Calculated properties

When L21 SnMnRh2 is calculated with PBE0, the net magnetic moment is 1.28 μB/atom. In experiments on it, the saturation moment per atom is 0.775 μB (L21, spontaneous magnetisation at 4.2 or 5 K).